Computed values

## Hf2TiSnS6Se2 in Cm
r2SCAN+D3(BJ) results
volume: 22.5 Å³/atom

## In7N6As in P1, O substituting for N (site 3 of 6), substituted fraction x = 1/12
r2SCAN results
density of states within about 0.4 eV of the Fermi level: 0.080 states/eV per atom

## CrGaF4 in C2/c, Si substituting for Ga, 1 in 6
HSE06 results
remark: doubtful
calculated widest gap near the Fermi level: 1.552 eV

## iridium tin selenide (IrSnSe) in P21/c, As substituting for Sn, substituted fraction x = 1/12
SG4 results
remark: doubtful: it includes the strain energy of another functional's geometry
substitution energy: 0.82 eV

## yavapaiite-type BaHfP2O8
SCAN+rVV10 results
calculated widest gap near the Fermi level: 5.390 eV
calculated gap between filled and empty levels: 5.390 eV

## Cu3VS3Se in R3m, Br substituting for S, 1 in 12
r2SCAN results
substitution energy: 0.88 eV

## Hf-Zr-Zn compound HfZr4Zn5 in P4/mmm, (110)-oriented surface, 9.3-Å-thick slab
r2SCAN results
density of states within about 0.2 eV of the Fermi level: 0.743 states/eV per atom

## Mg2LaPd2 in I4/mmm, (100) surface, 10.3 Å film
PBEsol results
surface energy: 1.07 J/m2

## Be-Hf compound Be2Hf in P6/mmm, (11-20)-oriented surface, 11.3-Å-thick slab
LDA results
work function: 4.42 eV

## Cd3PCl3 in Pm
B3LYP results
calculated widest gap near the Fermi level: 2.160 eV
calculated gap between filled and empty levels: 2.160 eV
lab value: Cd3PCl3 (phase not stated): optical gap = 2.7 eV (UV-visible absorption)

## Cs5F4Cl in C2/m, (110)-oriented surface, 8.1-Å-thick slab
EV93 results
calculated smallest direct gap: 3.610 eV

## zirconium selenide (Zr3Se) in I-4, (100)-oriented surface, 11.0-Å-thick slab
r2SCAN+D3(BJ) results
density of states within about 0.2 eV of the Fermi level: 0.989 states/eV per atom

## TiNb7 in I4/mmm, (100) surface, 9.2 Å film
r2SCAN+SOC results
remark: doubtful: it includes the strain energy of another functional's geometry
surface energy: 2.16 J/m2

## niobium tungsten aluminum carbide (Nb3WAl2C2) in P3m1, neutral N in an interstitial position, calculated in a cell of 32 atoms
r2SCAN results
density of states within about 0.4 eV of the Fermi level: 0.361 states/eV per atom

## Ca2VO3 in Immm, neutral O vacancy (site 2 of 2), 36-atom cell
r2SCAN+D3(BJ) results
net spin moment of the cell: 0.000 μB
largest spin moment on one atom: 2.377 μB

## Y-Ru-Ga compound Y5Ru2Ga in Fmmm, In substituting for Ga, substituted fraction x = 1/4
r2SCAN results
density of states within about 0.4 eV of the Fermi level: 0.717 states/eV per atom

## WSn3S4Se4 in R3m, neutral S vacancy defect (next to 3 Sn), 48-site supercell, all Δμ = 0 relative to the elemental phases
MS-B86bl results
remark: doubtful: it includes the strain energy of another functional's geometry
formation energy: -0.56 eV

## MnPtF6 in R-3, (10-10) surface, 7.6 Å film
r2SCAN results
remark: not the ground state
work function: 7.29 eV

## rubidium thallium fluoride (RbTl2F7) in Cmmm, (100)-oriented surface, 13.8-Å-thick slab
N12 results
remark: doubtful: it includes the strain energy of another functional's geometry
surface energy: 0.20 J/m2

## La2Ni2GeSi in P-6m2, Pt substituting for Ni (next to 3 Ge), 1 in 8
r2SCAN results
lattice constant a: 4.110 Å
lattice constant c: 8.693 Å
mean distance from the doped site to its 3 nearest neighbours: 2.506 Å
change in volume per atom: 1.228 %

## potassium ruthenium bromide (K2RuBr6) in Fm-3m, S substituting for Br, substituted fraction x = 1/24
r2SCAN results
mean distance from the doped site to its nearest neighbour: 2.081 Å
change in volume per atom: 0.103 %

## Pd-Cu-Sn compound Pd2CuSn in P4/mmm, neutral Sn on the Cu site, calculated in a cell of 32 atoms
rev-vdW-DF2 results
density of states within about 0.4 eV of the Fermi level: 0.504 states/eV per atom

## scandium phosphide (Sc7P3) in P63mc
WC results
density of states within about 0.4 eV of the Fermi level: 1.020 states/eV per atom

## Sc12Al4PO23 in P1
r2SCAN results
largest spin moment on one atom: 0.454 μB

## Ti-Fe-Cu-Al compound TiFeCuAl in F-43m, (110)-oriented surface, 12.4-Å-thick slab
LDA results
density of states within about 0.2 eV of the Fermi level: 0.856 states/eV per atom

## YCuS2 in Pnma, Se substituting for S (4-fold site), 1 in 16
HSE06 results
remark: doubtful: it includes the strain energy of another functional's geometry
substitution energy: 0.37 eV

## In3Al2P3Sb2 in Cm, (010)-oriented surface, 8.4-Å-thick slab
PBEsol results
calculated smallest direct gap: 1.239 eV

## SrCoTeO5 in C2/c, (110)-oriented surface, 10.4-Å-thick slab
r2SCAN results
magnetic moment: 0.38 μB/atom

## CaSc2MoO6 in R3
r2SCAN results
largest spin moment on one atom: 1.266 μB

## Ba2CN2Br2 in C2/m, (010)-oriented surface, 6.9-Å-thick slab
r2SCAN results
surface energy: 0.37 J/m2

## barium silver fluoride (BaAg2F8) in I422, Cu substituting for Ag, substituted fraction x = 1/6
LDA+U results
calculated widest gap near the Fermi level: 1.536 eV
calculated gap between filled and empty levels: 1.536 eV

## Ag2ZnSiO4 in I-4, (100)-oriented surface, 12.4-Å-thick slab
PBEsol results
electron affinity: 5.78 eV